Task: estimate the HSE06 on r2SCAN geometries result for interstitial Ir in a-SiN:H with 20 at.% H (EF − E_VBM = Eg/2) (remark: not checked against measurements; the glass is a bond-switching model; no lower charge was tried).
Answer: energetically favoured charge state -1 e

Task: estimate the HSE06 on r2SCAN geometries result for the N vacancy at the threading mixed (a+c) dislocation in GaN (P63mc) (Burgers vector 1/3⟨11-23⟩, line along [0001], glide plane (1-100), lowest core structure found, one defect per 10.4 Å of line) (remark: not checked against measurements).
Answer: equilibrium charge state q at the dislocation core for EF = E_VBM + Eg/2 1 e, equilibrium charge state q in the bulk for EF = E_VBM + Eg/2 1 e, charge transition level ε(+3/+1) at the dislocation core, relative to the bulk VBM 1.06 eV, charge transition level ε(+1/-1) at the dislocation core, relative to the bulk VBM 2.46 eV, +3/+1 charge-state transition energy in the bulk crystal, away from the dislocation, referenced to the bulk valence band edge 0.42 eV and +1/0 charge-state transition energy in the bulk crystal, away from the dislocation, referenced to the bulk valence band edge 3.10 eV